First-principles data

| Formula | Symmetry | Theory | Result |
|---|---|---|---|
| La$_2$PdZn$_3$Ge$_4$ | P-4m2, no. 115 | r²SCAN | 3d orbital population per Zn atom (occupied states) 9.9; Zn 3d-band center vs. E$_F$ (occupied states) -7.94 eV; 4s orbital population per Ge atom (occupied states) 1.5; Ge 4s-band center vs. E$_F$ (occupied states) -8.79 eV; 4p orbital population per Ge atom (occupied states) 3.2; Ge 4p-band center vs. E$_F$ (occupied states) -3.18 eV |
| CoPd$_2$O$_6$ | P-31m, no. 162 | r2SCAN+U+rVV10 | absolute value of the nuclear quadrupole coupling constant of oxygen 3.04 MHz; maximum oxygen nuclear quadrupole resonance (NQR) frequency 0.912 MHz |
| Ba$_2$Ca$_6$Ir | Fm-3m, no. 225 | r²SCAN | main component V$_{zz}$ of the EFG tensor at Ba 0.00 ×10²¹ V/m²; main component V$_{zz}$ of the EFG tensor at Ca -2.56 ×10²¹ V/m²; asymmetry parameter of the electric field gradient at Ca 0.00; absolute value of the nuclear quadrupole coupling constant of calcium 2.52 MHz; maximum calcium nuclear quadrupole resonance (NQR) frequency 0.540 MHz; main component V$_{zz}$ of the EFG tensor at Ir 0.00 ×10²¹ V/m² |
| HfCo$_4$Cu | F-43m, no. 216 | r²SCAN | shortest Co–Co bond length 2.37 angstrom; d$_{NN}$(Co–Cu) 2.78 angstrom; d$_{NN}$(Hf–Co) 2.78 angstrom |